Crystal, Symmetry, Case, Method, Remark, Result
pair of neutral Mn and Nb atoms in vacuum, -, "lowest electronic state found, relative to the separate atoms", scalar-relativistic PBE0, not checked against measurements, interaction energy at a separation of 0.25 Å 10458.9 eV; interaction energy at a separation of 0.3 Å 6889.8 eV; interaction energy at a separation of 0.35 Å 4583.5 eV; interaction energy at a separation of 0.4 Å 3187.6 eV; interaction energy at a separation of 0.45 Å 2287.3 eV; interaction energy at a separation of 0.5 Å 1671.5 eV
monoclinic zirconium oxide, -, "interstitial ruthenium (Ru_i) diffusion, path: the lowest for long-range travel along one line, charge +4", DFT (PBEsol), a rival form or path lies close; not checked against measurements, migration volume (positive if pressure raises the barrier) 5.6 Å3
HCOO adsorbed on Pt(111), -, 1.29 nm² cell, optB88-vdW//rev-vdW-DF2, -, "average formation energy per adsorbate at a coverage of 7.8 nm⁻², relative to gas-phase H2O, CH4 and H2 1.67 eV; average formation energy per adsorbate at a coverage of 8.6 nm⁻², relative to gas-phase H2O, CH4 and H2 1.85 eV; average formation energy per adsorbate at a coverage of 9.3 nm⁻², relative to gas-phase H2O, CH4 and H2 2.06 eV"
gas-phase reaction SnI4 + NH3 → SnI3(NH2) + HI, -, -, ωB97M-V//PBE0-D3(BJ), not checked against measurements, ΔH_298K for the reaction 98.8 kJ mol⁻¹; Gibbs free energy of reaction at 298 K and 1 bar 90 kJ mol⁻¹; Gibbs free energy of reaction at 500 K and 1 bar 82 kJ mol⁻¹; Gibbs free energy of reaction at 700 K and 1 bar 74 kJ mol⁻¹
gas-phase silylation Ni(acac)2 + Si2H6 → Ni(SiH3)(acac) + SiH3OC(CH3)(CHC(CH3)(O)), -, acac: acetylacetonate, ωB97M-V//ωB97X-D3(BJ), not checked against measurements; the saddle lies below the separated products; a ground state's spin is unsure, "enthalpy of activation at 298 K (triplet pathway, from separated reactants) 80.3 kJ mol⁻¹"
subsurface interstitial N under the Si-terminated hexagonal MoSi2(10-11) surface, -, "1.4 N atoms/nm², most stable site 2.15 to 4.3 Å deep", rev-vdW-DF2, this method missed its lab check on pure metals, solution energy of nitrogen with respect to gaseous NH3 less 3/2 H2 (exothermic negative) 2.67 eV; energy relative to adsorbed N 2.34 eV
yttrium-doped wurtzite GaN (33.3% of cation sites), -, "(0001) film at 0% biaxial strain, one quasi-random Ga32Y16N48 cell, single domain", DFT (PBEsol), the same calculation in r2SCAN+rVV10 missed its lab check, "piezoelectric charge constant d33,f of a clamped film, perpendicular to the film plane 9.48 pm/V"
a-Si3N4 with an areal density of 4.3 per nm² for NH2 and 4.3 per nm² for NH, -, "reaction Ru(tmm)(CO)3 → Ru(tmm)(CO)2* + CO (Ru(tmm)(CO)3 = tricarbonyl(trimethylenemethane)ruthenium) at a full inhibitor layer of CF3COOH (bound by CF3COOH + NH2* → C2O2F3* + NH3; 3.4 per nm²), less one molecule per cell,, 1.16 nm² cell, gas at 10 Pa", transition-state theory on ωB97M-V//r2SCAN+rVV10, not checked against measurements; an unconfirmed saddle; its edge-sharing tetrahedra may be unusually reactive; one patch of a glass that a learned potential made; the slab has a lower form; with estimated vibrations, "log10 of the site-normalised net rate (s⁻¹) at 150 °C, parallel reactions not considered -11.8; log10 of the site-normalised net rate (s⁻¹) at 250 °C, parallel reactions not considered -9.6; log10 of the site-normalised net rate (s⁻¹) at 350 °C, parallel reactions not considered -8.0"
V_O in amorphous Ga-Zn-O (Ga:Zn = 1:2 at. ratio), -, 156-atom sample no. 4, r2SCAN meta-GGA, a learned potential made the glass; not checked against measurements; the RPA puts such levels lower in energy, "(+2/0) charge transition level below the conduction band minimum, between the most stable site of each charge state -0.17 eV"
2H-aluminium nitride, -, "hydrogen at an interstitial site next to hydrogen at an interstitial site, in its lowest form at each charge", r2SCAN meta-GGA, the pair may not be bound; not checked against measurements, "minimum eigenvalue of the elastic dipole tensor P(q = +2), electron chemical potential at the VBM (positive for a defect that expands the host) 4.1 eV; elastic dipole tensor, middle principal component, q = +2, E_F at VBM, positive if the defect expands the lattice 7.2 eV; maximum eigenvalue of the elastic dipole tensor P_ij for q = +2 and E_F = E_VBM (positive = expansive) 23.6 eV"
C, Fd-3m, "Cl on C's site, charge 0, spin 3/2, about C2v symmetry", r2SCAN on HSE06 geometries, such values missed their lab check; the ground state is unsure; not corrected for spin contamination, ZFS parameter D (spin-spin only) 1517 MHz; unsigned ZFS E value (electron spin dipolar term only) 306 MHz
amorphous Ga2O3, -, "O atom (bonded to 3 Ga; 3.83 Å from the defect) at interstitial H (charge +1; as a hydroxyl; nearest metals Ga at 2.5 Å, Ga at 2.6 Å, Ga at 2.9 Å, Ga at 3.0 Å and Ga at 3.3 Å)", r2SCAN meta-GGA, "not checked against measurements; a learned potential made the glass; without the cell's charged background, about 0.2 eV higher per unit of positive charge; with the core hole its sign may differ", "O 1s binding energy shift in the initial-state approximation, relative to the O mean in the pristine film 0.26 eV; initial-state contribution to the O 1s binding energy shift, referenced to the same atom with no defect present 0.02 eV"